DFT results

Calculations on SiH2I2 adsorbed on θ-TaN(0001), with a full layer of NH in the places of the next N (coverage 1.12 per nm², intact) with r²SCAN+rVV10 (remark: an idealized termination; at best metastable, as a reacted form is lower in r2SCAN+rVV10) yield a d_min(I_ads···H_surf), nonbonded of 2.98 angstrom, a largest-magnitude change in I-Si bond length on adsorption (signed) of 0.009 angstrom and a largest-magnitude change in Si-H bond length on adsorption (signed) of 0.003 angstrom.